r2SCAN+D3(BJ) gives a neutral interstitial hydrogen atom (H(i)) in NbMoS2Se2 (space group Pmm2, orthorhombic) (24-atom cell) a largest shift of a host atom of 0.055 Å.
r2SCAN gives a neutral F interstitial in Cd2HgZnS4 (space group P1) (32-atom cell) a largest shift of a host atom of 0.268 Å.
r2SCAN gives a neutral H interstitial in Y2MnNiO6 (space group C2/m) (40-atom cell) a largest shift of a host atom of 0.136 Å.
r2SCAN predicts that a neutral interstitial oxygen atom (O(i)) in V3Zn2N (space group P4132, cubic) (24-atom cell) has a largest shift of a host atom of 0.358 Å.
r2SCAN predicts that a neutral interstitial nitrogen atom (N(i)) in Y6PSe3S2 (space group C2/m, monoclinic) (36-atom cell) has a largest shift of a host atom of 0.471 Å.
r2SCAN gives a neutral interstitial hydrogen atom (H(i)) in Ca2Mg5Y (space group I4/mmm, tetragonal) (32-atom cell) a largest shift of a host atom of 0.094 Å.
HSE06 gives a neutral fluorine-site vacancy (V(F)) (site 1 of 4) in InNH5OF4 (space group P-1, triclinic) (24-atom cell) a largest shift of a host atom of 0.304 Å.
r2SCAN gives a neutral selenium self-interstitial (Se(i)) in PtNi5Se8 (space group I-4m2, tetragonal) (28-atom cell) a largest shift of a host atom of 1.514 Å.
r2SCAN gives a neutral interstitial oxygen atom (O(i)) in Pd5Sn7 (space group I4mm, tetragonal) (36-atom cell) a largest shift of a host atom of 0.315 Å.
PBEsol predicts that a neutral interstitial lithium atom (Li(i)) in Ba2UCu2S5 (space group C2/m, monoclinic) (30-atom cell) has a largest shift of a host atom of 0.346 Å.
r2SCAN predicts that a neutral palladium self-interstitial (Pd(i)) in Zr2Pt3PdSi4 (space group P-4m2, tetragonal) (40-atom cell) has a largest shift of a host atom of 1.079 Å.
r2SCAN gives a neutral interstitial oxygen atom (O(i)) in Zn3Se2Te (space group P3m1, trigonal) (48-atom cell) a largest shift of a host atom of 0.585 Å.
r2SCAN gives a neutral Zr interstitial in Hf3ZrN2 (space group P-3m1) (36-atom cell) a largest shift of a host atom of 0.276 Å.
r2SCAN predicts that a neutral indium-site vacancy (V(In)) (next to 2 N) in In4NAs3 (space group Amm2, orthorhombic) (32-atom cell) has a largest shift of a host atom of 0.643 Å.
r2SCAN gives a neutral interstitial hydrogen atom (H(i)) in ScHf3N2 (space group P-3m1, trigonal) (36-atom cell) a largest shift of a host atom of 0.029 Å.
r2SCAN gives a neutral boron self-interstitial (B(i)) in Ca3Pt6B2Si (space group C2/m, monoclinic) (36-atom cell) a largest shift of a host atom of 0.660 Å.
r2SCAN predicts that a neutral oxygen self-interstitial (O(i)) in Y6ZrO12 (space group R-3, rhombohedral) (38-atom cell) has a largest shift of a host atom of 0.282 Å.
r2SCAN gives a neutral interstitial carbon atom (C(i)) in Hf3GaN2 (space group P63/mmc, hexagonal) (48-atom cell) a largest shift of a host atom of 0.103 Å.
r2SCAN gives a neutral nitrogen self-interstitial (N(i)) in Hf4ZnN2 (space group P21/m, monoclinic) (28-atom cell) a largest shift of a host atom of 0.369 Å.
r2SCAN predicts that a neutral C interstitial in Ti3AuH3 (space group Pm-3n) (28-atom cell) has a largest shift of a host atom of 1.238 Å.
r2SCAN predicts that a neutral C interstitial in IrIn8O8 (space group I4/mmm) (34-atom cell) has a largest shift of a host atom of 0.224 Å.
r2SCAN predicts that a neutral interstitial carbon atom (C(i)) in CaLa4Se5 (space group I4/m, tetragonal) (30-atom cell) has a largest shift of a host atom of 0.299 Å.
HSE06 predicts that a neutral bromine-site vacancy (V(Br)) (5-fold site) in K4GaBr5 (space group I4, tetragonal) (30-atom cell) has a largest shift of a host atom of 0.370 Å.
HSE06 predicts that a neutral zinc self-interstitial (Zn(i)) in Mg2CdZn5O8 (space group P3m1, trigonal) (48-atom cell) has a largest shift of a host atom of 1.881 Å.